When the reaction O-SiH3* + O → O-SiH2* + OH (hydrogen abstraction by a radical; following O-H* + SiH3(NiPr2) → O-SiH3* + HNiPr2; the grafted Si is bonded to one O of the surface) on SiO2(101) (α-cristobalite, 4.9 single silanols/nm²) (1.63 nm² surface cell) is calculated with r2SCAN+rVV10 (remark: not checked against measurements; no saddle was found), the barrier height relative to the starting point of the path is 0.00 eV and the overall barrier height including desorption, max(Ej − Ei) over all states i and later states j is 0.52 eV.

When the O atom (of those within 4 Å) whose 1s level changes most at interstitial H (charge -1) in In-Ga-O in the amorphous phase (In:Ga at. ratio 2:1) is calculated with HSE06 on r2SCAN geometries (remark: such values missed their lab check; a learned potential made the glass; some sites aren't minima in HSE06; some sites include a lasting rearrangement of the glass; most sites probably have a lower form), the site-averaged magnitude of C_Q for ¹⁷O (32 sites) is 4.11 MHz, the smallest absolute ¹⁷O quadrupole coupling constant C_Q among 32 sites is 1.76 MHz, the ¹⁷O NMR quadrupolar coupling magnitude abs(C_Q), highest of 32 sites is 7.05 MHz, the ¹⁷O NQCC (C_Q) magnitude scatter (1σ, N = 32 sites) is 1.48 MHz, the 10-site mean of the magnitude of C_Q = eQV_zz/h for O-17 bound to 2 In and 1 Ga is 4.91 MHz and the 3-site mean of the magnitude of C_Q = eQV_zz/h for O-17 bound to 2 In and 2 Ga is 2.42 MHz.

We ran rev-vdW-DF2 on the elementary step CH3CCH* → CH3CC* + H* on NiAl(110) (Al/Ni termination, Al(CH3) precoverage 5.3 nm⁻²) (0.94 nm² surface supercell) (remark: the layer rearranges into a higher form than its reference, and a lower one may exist) and found that its dTS(C-H), breaking bond is 1.56 Å, its imaginary frequency of the transition state (magnitude, rigid slab) is 813 cm-1, its q_ads(TS), net Bader charge is -0.91 e and its ZPVE correction to the forward barrier height is -0.18 eV.

We ran r²SCAN on a Ga atom (bonded to 4 O; 3.74 Å from the defect) at an O vacancy (charge 0; the missing O was bonded to 2 Ga and 1 Zn; nearest metals Ga at 1.5 Å, Ga at 1.6 Å, Zn at 2.2 Å, Zn at 3.6 Å and Zn at 3.6 Å) in amorphous In-Ga-Zn oxide (In:Ga:Zn = 1:4:1) (remark: not checked against measurements; a learned potential made the glass; with the core hole its sign may differ) and found that its ΔEB(Ga 1s, initial state) with respect to the pristine-film Ga average is 0.41 eV and its initial-state chemical shift of the Ga 1s XPS binding energy from the same atom's defect-free value is 0.09 eV.

When single Zn atom on unsupported 1H-phase MoSe2 monolayer with one substitutional O at an upper-face Se site is calculated with RPBE on r2SCAN+rVV10 geometries (remark: the same calculation in r2SCAN+rVV10 missed its lab check), the binding strength at the deepest site, measured from the isolated atom (positive if bound) is -0.21 eV, the energy at the top of the pass-through barrier, relative to the atom far from the sheet is 4.28 eV, the energy change from an adatom on the pristine sheet to the most stable site is 0.07 eV and the energy at the through-sheet saddle point with respect to an adatom on the defect-free sheet is 4.14 eV.

We ran GGA-PBEsol on W diffusion along the coincidence interface of Rh(111) with Si-terminated 3C-SiC(111) (lattices matched 4:3 by surface cells, in-plane rotation 30°, SiC lattice strained to fit by 0.7% and 0.7%) (remark: the same calculation in r2SCAN missed its lab check; an idealized interface) and found that its ΔE_sub of W relative to the most stable W state there is 0.00 eV and its energy of the W–vacancy complex on Rh sites above the most stable W configuration there is 1.46 eV.

When the reaction PH3(g) → PH2* + H* (dissociative adsorption) at two neighbouring top atoms (bare Si and bare Si) on 4H-SiC(0001), otherwise H-terminated (surface cell area 0.98 nm²) is calculated with r2SCAN+rVV10, the d(P–Si) at the TS (bond formed) is 2.33 Å, the d(H–Si) at the TS (bond formed) is 2.69 Å, the TS bond length of the P–H bond that is cleaved is 1.43 Å and the lower limit of the transition-state imaginary frequency is 324 cm-1.

We ran PBE0-D3(BJ)/SMD//B3LYP-D4 on the aqueous cleavage of the Si-H bond of SiH(NH2)2-H (a cluster model of hydrogen-rich nitride or polysilazane) by water (associative route in pure H₂O, 3 explicit waters in addition to the reactants) (remark: this method missed its lab check) and found that its Gibbs energy of the fourth transition state relative to the separated reactants (Si-O forms and 2 H transfers, 25 °C) is 36.4 kJ/mol, its Gibbs free energy change from the separated reactants to the fourth intermediate (an adduct) at 25 °C is -30.5 kJ mol⁻¹, its relative Gibbs energy of transition state 5 (Si–H scission, 25 °C, separated reactants = 0) is 27.0 kJ mol⁻¹, its Gibbs energy of the fifth intermediate relative to the separated reactants (with the bond broken and a new group on the center, 25 °C) is -5.4 kJ/mol, its ΔG_rel(TS6) vs. separated reactants, H transfer, 25 °C is -2.7 kJ mol⁻¹ and its product-complex free energy at 25 °C, referenced to the free reactants is -94.1 kJ mol⁻¹.

When Si on Y's site next to Zr on Y's site in cubic Y2O3 (Ia-3) (charge +1, spin 1/2, on the Y site with 6 O at a mean 2.28 Å and the Y site with 6 O at a mean 2.28 Å, about C1 symmetry) is calculated with DD-PBE0 on HSE06 geometries (remark: this charge is never the stable one), the summed spin population Σρ(O) is 0.34 electrons, the summed spin population Σρ(Si) is 0.01 electrons, the summed spin population Σρ(Y) is 0.20 electrons and the summed spin population Σρ(Zr) is 0.45 electrons.

We ran rev-vdW-DF2 on interstitial O in the Cu(111) subsurface (9.9 O/nm² adlayer (5 per cell), weakest-bound atom placed in its most stable position 2.15 to 4.3 Å beneath the surface, all others adsorbed) (remark: the layer reconstructs the surface, and other reconstructions may be lower; a whole plane shifted sideways, so it may depend on the slab's size; metastable, as a structure with a displaced host atom lies lower) and found that its magnitude of the largest host-atom displacement from all O in the simulation cell is 1.41 Å and its total strain energy of the substrate in the simulation cell, arising from all its O atoms is 3.93 eV.

We ran r2SCAN-D4//ωB97X-D3(BJ) on the gas-phase reaction MoCp2 + Si(NH2)(OSiH3)3 → MoH(NHSi(OSiH3)3)Cp2 (second reactant: a molecular model of an amino group on oxide; surface modeled: silicon oxynitride) (remark: not checked against measurements) and found that its enthalpy of activation at 298 K (triplet pathway, from separated reactants) is 107.0 kJ mol⁻¹.

We ran ωB97M-V/SMD//B3LYP-D4 on the first transition state in the aqueous cleavage of the Si-O bond of Si(CH3)(OH)2-OSiH3 (a cluster model of a low-k organosilicate) by water (6 further explicit waters, in pure water, associative path; at this point: Si-O forms and 2 H transfers) and found that its Wiberg bond index of the Si–O bond to the leaving group is 0.49, its central Si atomic charge (IAO) is 1.76 e, its leaving-oxygen IAO charge is -1.01 e and its Wiberg bond index of the forming Si–O bond is 0.50.